First-principles data

formula, symmetry, method, remark, mixing energy relative to VO₂ and HfO₂ in the P42/mnm structure [meV atom⁻¹]
tetragonal HfVO₄, #109, LDA, doubtful: it includes the strain energy of another functional's geometry, 73.18